First-principles data

compound & system & functional & electron affinity [eV] \\
\hline
At$_3$La & substitutional Br on the At site (2-fold site) in a sheet, 1-in-24 replacement & DFT-LDA & 3.99 \\